First-principles data

With DFT-r2SCAN, we obtain for the (101) surface of Nb2VC2 [C2/m] a specific surface energy of 2.36 J/m2.

Calculations on the hexagonal Ga1 N3 Ti4(10-11) surface [P6_3/mmc] with DFT-r2SCAN yield a specific surface energy of 2.08 J/m2.

With DFT-r2SCAN, we obtain for the hexagonal Ga1 Hf1 Pd2(11-20) surface [P6_3/mmc] a specific surface energy of 1.80 J/m2.

Calculations on the (100) surface of orthorhombic BaSi2 [Pnma] with DFT-r2SCAN yield a specific surface energy of 0.53 J/m2.